Simulation summary

When RbAg₃Se₂ [C2/m] is calculated with DFT-HSE06, the calculated Eg (direct) is 0.867 eV. We ran vdW-DF2 on the (100) surface of CaAg2SnS4 [I-42m] (15.3 Å film) and found that its calculated Eg (direct) is 1.295 eV. When a two-dimensional (2D) nanosheet of MgSn₂O₃ [Pmm2] (2 layers) is calculated with HSE06+D3, the calculated Eg (direct) is 2.231 eV. When the (010) surface of Ba2Se3 [Cmc21] (17.6 Å film) is calculated with DFT-HSE06, the calculated Eg (direct) is 2.446 eV. We ran AM05 on a (112̄0) slab of Cd₃HgS₂Te₂ [P3m1] (4.4 Å film) and found that its calculated Eg (direct) is 2.438 eV. When a (110) slab of GeTe [P4/m] (13.8 Å film) is calculated with DFT-HSE06, the calculated Eg (direct) is 0.310 eV. We ran DFT-r2SCAN on a (010) slab of CsSnFBr₂ [P2₁/m] (6.6 Å film) (remark: doubtful: the cells may differ in a second way, such as a distortion that only some of them made, so their differences needn't come from the stated change) and found that its calculated Eg (direct) is 3.716 eV. When a (001) slab of BeTlCl₃ [C2/m] (10.5 Å film) is calculated with TASK, the calculated Eg (direct) is 6.524 eV. When a (112̄0) slab of CuInO₃ [R3m] (8.5 Å film) is calculated with DFT-HSE06 (remark: doubtful: the cells may differ in a second way, such as a distortion that only some of them made, so their differences needn't come from the stated change), the calculated Eg (direct) is 1.587 eV. We ran DFT-PBEsol on a (112̄0) slab of ScInS₂ [P6₃/mmc] (5.5 Å film) and found that its calculated Eg (direct) is 0.898 eV. When a (010) slab of Cd₄ZnS₅ (about 10 Å thick ({110} on the underlying cubic axes), with O for the outermost S) is calculated with DFT-HSE06, the calculated Eg (direct) is 2.055 eV. When a (010) slab of KCNSe [P2₁/c] (7.5 Å film) is calculated with DFT-HSE06, the calculated Eg (direct) is 4.657 eV. We ran HISS on a (101̄0) slab of beta-Na₂ThF₆ (5.2 Å film) and found that its calculated Eg (direct) is 9.266 eV. When a (110) slab of KSrRhH₆ [F4̄3m] (10.8 Å film) is calculated with HISS, the calculated Eg (direct) is 4.877 eV. When CuBiSF₂ [Cmcm] is calculated with r²SCAN+SOC, the calculated Eg (direct) is 2.007 eV. When a (112̄0) slab of GaBNP [P3m1] (6.4 Å film) is calculated with DFT-r2SCAN, the calculated Eg (direct) is 1.833 eV.